Calculated properties

[r2SCAN meta-GGA] Zn3PtBa [Cmcm, No. 63]: states at the Fermi level = 0.43 per eV per atom